Calculated properties

## Hf₂Au, thin (110)-oriented layer, slab thickness of about 9 Å
GGA-PBE results
vacuum work function: 3.88 eV

## NiAs2 (Fm-3m), (111) surface, 6.7 Å film
PW91 results
remark: doubtful: it includes the strain energy of another functional's geometry
surface formation energy: 0.57 J/m²

## hcp Ni, (101̄0) surface, thickness t = 17.2 Å
DFT-LDA results
vacuum work function: 5.32 eV
experiment: Ni (Fm-3m): work function = 5.35 eV

## HfTiZr₂O₈ (C222)
MACE-MPA-0 (machine-learned potential) results
remark: doubtful: the cell and its end members may not have kept one structure
mixing energy relative to HfZrO₄ and TiZrO₄ in the I4̄m2 structure: 1.514 meV per atom

## GeS, 2D form
HSE06@PBE results
ionization potential (IP): 5.55 eV

## CaZrO₃ (I4/mcm)
GGA-PBEsol results
conduction-band effective mass: 0.87 mₑ

## Pb2SSe (P4/mmm), (110) surface, 12.0 Å film
GGA-PBE results
electron affinity χ: 3.16 eV

## Cd₂SSe (P3m1), (112̄0) surface, thickness t = 8.4 Å
GGA-PBEsol results
ionization potential (IP): 5.97 eV